Computed values

compound  system  functional  remark  local s spin magnetization inside the PAW sphere [electrons]  p-electron spin moment of the atom within its PAW sphere [electrons]
amorphous InGaZnO4  O atom (neighbours Zn at 1.95 Å (which has 3 O), Zn at 1.98 Å (4 O), In at 2.15 Å (6 O), In at 2.34 Å (6 O); 2.83 Å from the defect) at an O vacancy holding one H (charge 0; as H on metal; the missing O was bonded to 1 In, 1 Ga and 1 Zn; nearest metals In at 1.9 Å, Zn at 2.0 Å, Ga at 2.3 Å, In at 2.8 Å and In at 3.5 Å)  LAK on r²SCAN geometries  a learned potential made the glass; it may ionize in a larger cell; this form is never the stable one in HSE06  0.006  0.050